DFT results

We ran DFT (r2SCAN) on InPtAu$_{2}$ (space group I4/mmm) and found that its ΔH$_{f}$ is -0.2 eV atom⁻¹.
We ran hybrid DFT (HSE06) on Cd$_{7}$Se$_{3}$Te$_{4}$ (space group R3m) and found that its computed band gap is 1.0 eV.